Nd2S3 (Pnma) was studied in r²SCAN, where its shear modulus equals 39 GPa and its Young's modulus equals 100 GPa. monoclinic V2TaC (C2/m) was studied in r²SCAN, where its shear modulus equals 106 GPa and its Young's modulus equals 275 GPa. SeF6 (R-3) was studied in r2SCAN+rVV10, where its shear modulus equals 7 GPa and its Young's modulus equals 18 GPa. hexagonal Th7Te12 (P-6) was studied in r2SCAN+rVV10, where its shear modulus equals 34 GPa and its Young's modulus equals 89 GPa.